DFT results

crystal & case & theory & remark & N 1s binding energy (referenced to the vacuum level of the adsorbate-free surface, calibrated to one measured line) [eV] & N 1s chemical shift referenced to the substrate's own N 1s line [eV] \\
\hline
AlN(0001) with H₂O adsorbed on a quarter of the first-layer Al atoms and OH on all the others & N atom (bonded to 2 C and Hf; accepting an H bond from O; one of 3 alike) of intact adsorbed Hf(NMe2)4, surface coverage 1.00 nm⁻² & PBEsol ΔSCF on r2SCAN+rVV10 geometries & its lab check passed, but had no case like this; the slab has an unscreened polarization field; the surface is metastable, as it has a lower form; the slab's own field lowers the top's lines by roughly 0.55 eV against the substrate's; at best metastable, as a reacted form is lower & 402.75 & 0.85 \\